Crystal & Space group & Theory & Remark & ΔH_mix relative to Ti₃MoRu₂ (P4/mmm) and Si₃MoRu₂ (P4/mmm) [meV/atom] \\
\hline
Ti₃Si₃Mo₂Ru₄ & I4/mmm & rVV10 & doubtful: it includes the strain energy of another functional's geometry & -135.9 \\